Computed values

r2SCAN meta-GGA run on diamond cubic silicon, nitrogen–antimony complex (N_Si–Sb_Si), net charge 0 e (remark: such values missed their lab check; one k-point can split like atoms by about 0.3 eV; the frozen core may make Si's shifts 10 to 20% too large) finished: initial-state Si 2p binding-energy shift from the perfect crystal (mean over 3 atoms 2.4 Å from the defect's centre) = 0.86 eV, initial-state Si 2p binding-energy shift from the perfect crystal (mean over 3 atoms 3.5 Å from the defect's centre) = 0.05 eV, initial-state Si 2p binding-energy shift from the perfect crystal (mean over 6 atoms 3.7 Å from the defect's centre) = 0.16 eV, initial-state Si 2p binding-energy shift from the perfect crystal (mean over 3 atoms 4.5 Å from the defect's centre) = -0.14 eV
r2SCAN meta-GGA run on 4H-silicon carbide, nitrogen–phosphorus complex (N_C–P_C), 4H structure, net charge 0, on one carbon site having 4 silicon atoms 1.89 Å away and another having 4 between 1.88 and 1.90 Å away (remark: such values missed their lab check; the frozen core may make Si's shifts 10 to 20% too large) finished: initial-state Si 2p binding-energy shift from the perfect crystal (one atom 1.5 Å from the defect's centre) = -0.08 eV, initial-state Si 2p binding-energy shift from the perfect crystal (mean over 2 atoms 2.4 Å from the defect's centre) = 0.48 eV, initial-state Si 2p binding-energy shift from the perfect crystal (mean over 2 atoms 2.6 Å from the defect's centre) = 0.07 eV, initial-state Si 2p binding-energy shift from the perfect crystal (one atom 3.1 Å from the defect's centre) = 0.20 eV, initial-state Si 2p binding-energy shift from the perfect crystal (one atom 3.6 Å from the defect's centre) = 0.08 eV, initial-state Si 2p binding-energy shift from the perfect crystal (one atom 4.4 Å from the defect's centre) = 0.00 eV
r2SCAN meta-GGA run on β-silicon nitride, carbon at the nitrogen position (C_N), charge q = +1, host site N (CN 3, d(N–Si) = 1.73 Å) (remark: such values missed their lab check; the frozen core may make Si's shifts 10 to 20% too large) finished: initial-state Si 2p binding-energy shift from the perfect crystal (mean over 3 atoms 1.9 Å from the defect's centre) = 0.36 eV, initial-state Si 2p binding-energy shift from the perfect crystal (mean over 3 atoms 2.9 Å from the defect's centre) = 0.93 eV
r2SCAN meta-GGA run on alpha-quartz silica, boron–vacancy complex (B_Si–Va_O), net charge +1 e (remark: such values missed their lab check; an unsure alignment) finished: initial-state Si 2p binding-energy shift from the perfect crystal (one atom 5.0 Å from the defect's centre) = 0.51 eV, initial-state O 1s binding-energy shift from the perfect crystal (one atom 5.2 Å from the defect's centre) = 0.41 eV, initial-state Si 2p binding-energy shift from the perfect crystal (mean over 2 atoms 5.2 Å from the defect's centre) = 1.68 eV, initial-state O 1s binding-energy shift from the perfect crystal (one atom 6.6 Å from the defect's centre) = 1.21 eV